Calculated properties

- Ga<sub>2</sub>Cu<sub>2</sub>Te<sub>3</sub>Se (C2): HSE calculated band gap 1.34 eV
- (0001)-oriented Ca<sub>2</sub>SrP<sub>2</sub> surface (P-3m1): r²SCAN surface energy 0.56 J/m2
- InSiTe (R-3m): G0W0@r²SCAN (with r²SCAN's spin-orbit coupling added) calculated least direct gap by G0W0 with spin-orbit coupling 1.12 eV, calculated excess of the least direct gap over the band gap by G0W0 with spin-orbit coupling 0.00 eV
- Hf<sub>2</sub>Ba<sub>3</sub>O<sub>7</sub> (I4/mmm): r²SCAN (remark: without LO-TO splitting) highest zone-center phonon frequency 673 cm-1
- (103)-oriented Fe<sub>8</sub>C surface (I4/mmm): r²SCAN surface energy 2.38 J/m2
- BaSn3 (P63/mmc): r²SCAN shear modulus 16 GPa, Young's modulus 40 GPa
- MgZn2S3 (Cmc21): r²SCAN, of the electrons alone, at long wavelengths birefringence 0.026, refractive index 2.183
- Cu<sub>2</sub>SrSi<sub>2</sub> (I4/mmm): GGA-PBEsol net magnetic moment 0.00 μB/atom
- cubic V<sub>4</sub>GaS<sub>8</sub>: r²SCAN size of the spin polarisation at Fermi level 100 %, lead of parallel spins over the best other order 13 meV per magnetic atom
- PdTe<sub>5</sub> (P2/m): r²SCAN+rVV10 bulk modulus 42 GPa
- Cu<sub>4</sub>Sc<sub>3</sub>Ge<sub>4</sub> (Immm): r²SCAN plasma energy in r2SCAN 3.15 eV, resistivity at 300 K of a square wire 8 nm wide in r2SCAN 35.0 μΩ cm, phonon-limited resistivity at 77 K by Ziman's formula in r2SCAN 2.89 μΩ cm, Drude lifetime of the electrons at 300 K in r2SCAN 25.0 fs, rise of the phonon-limited resistivity with temperature at 300 K in r2SCAN 0.367 % per K, ratio of the highest to the lowest resistivity by direction 2.54
- Ti<sub>2</sub>NdLiO<sub>6</sub> (Pmc2<sub>1</sub>): Boltzmann equation in the hybrid HSE06 share of the lattice thermal conductivity that is tunnelling between modes at 300 K by the Boltzmann equation in HSE06 18.21 %, ratio of the best direction's lattice thermal conductivity to the worst's at 300 K by the Boltzmann equation in HSE06 1.09, lattice thermal conductivity in its worst direction at 300 K by the Boltzmann equation in HSE06 3.80 W/(m K), mean width of the phonons, as a share of their frequency, at 300 K by the Boltzmann equation in HSE06 3.01 %, mean lattice thermal conductivity in HSE06 at 300 K 3.92 W/(m K)